Computed values

| Compound | Symmetry | Functional | Result |
|---|---|---|---|
| Gd5Mg3 | P4/mmm | r²SCAN | nearest neighbours (Gd–Mg) 3.33 Å |
| Au2TiSn | P4/mmm | r²SCAN | nearest neighbours (Au–Au) 2.92 Å; nearest neighbours (Ti–Sn) 2.92 Å |
| Sc8Zr4In | C2/m | r²SCAN | nearest neighbours (Sc–Sc) 2.80 Å; nearest neighbours (Sc–Zr) 3.04 Å; nearest neighbours (Sc–In) 3.19 Å |
| Pd3CuAl2 | P4/mmm | r²SCAN | nearest neighbours (Pd–Al) 2.57 Å; nearest neighbours (Pd–Cu) 2.63 Å |